Simulation summary

Compound  Symmetry  Case  Functional  Longitudinal elastic constant supplied to AMSET [GPa]
PbSnS2  Pmc21, no. 26  temperature: 600, bands: hse06, carriers: electrons, doping: 19  strained cells' stresses (r2SCAN+rVV10)  65
TlCu3S2  P-3m1  temperature: 900, bands: hse06, carriers: holes, doping: 19  strained cells' stresses (r2SCAN)  38
AgScSe2  P-3m1, no. 164  -  strained cells' stresses (r2SCAN)  98
Cu3ScSe3  R-3, no. 148  temperature: 300, bands: hse06, carriers: electrons, doping: 19  strained cells' stresses (r2SCAN+rVV10)  121
AgAuInAlTe4  I-4  temperature: 300, bands: hse06, carriers: electrons, doping: 19  strained cells' stresses (r2SCAN+rVV10)  73
ordered Mg0.25Zn0.75Sb  P21, no. 4  temperature: 900, bands: hse06, carriers: holes, doping: 19  strained cells' stresses (r2SCAN)  88
Cd2GeTe4  I-4  temperature: 600, bands: hse06, carriers: electrons, doping: 19  strained cells' stresses (r2SCAN+rVV10)  53
BaMgHgSb2  Pnma  temperature: 600, bands: hse06, carriers: holes, doping: 19  strained cells' stresses (r2SCAN+rVV10)  66
LiTiPtIn  F-43m, no. 216  temperature: 600, carriers: holes, doping: 19  r2SCAN  219
TlInSe2  R3m  temperature: 300, bands: hse06, carriers: electrons, doping: 19  strained cells' stresses (r2SCAN+rVV10)  78
HgAsP  P41212  temperature: 600, bands: hse06, carriers: holes, doping: 19  strained cells' stresses (r2SCAN)  88
Sn5SeS4  Ama2  temperature: 600, bands: hse06, carriers: holes, doping: 19  strained cells' stresses (r2SCAN)  38
As2Se3  C2/m, no. 12  -  strained cells' stresses (r2SCAN+rVV10)  55
LiGa6Si  Cmce, no. 64  temperature: 900, bands: hse06, carriers: holes, doping: 19  strained cells' stresses (r2SCAN+rVV10)  112